hydrogen interstitial close to the amorphous Al$_{2}$O$_{3}$/amorphous In$_{3}$GaZn$_{2}$O$_{8}$ interface, amorphous In$_{3}$GaZn$_{2}$O$_{8}$ layer, 5.3 Å away from interface 1, bonded to 1 oxygen when the charge is +1, and to 1 indium and 1 zinc when it is -1 | HISS (remark: one site in one model; shallow levels aren't counted) | lowest-formation-energy charge state across the whole amorphous In$_{3}$GaZn$_{2}$O$_{8}$ band gap 1 e
hydrogen interstitial close to the amorphous HfO$_{2}$/amorphous In$_{3}$GaZn$_{2}$O$_{8}$ interface, amorphous In$_{3}$GaZn$_{2}$O$_{8}$ layer, 6.3 Å away from interface 1, bonded to 1 oxygen when the charge is +1 and to 2 indium when it is -1 | DFT (r2SCAN) (remark: one site in one model; shallow levels aren't counted) | lowest-formation-energy charge state across the whole amorphous In$_{3}$GaZn$_{2}$O$_{8}$ band gap 1 e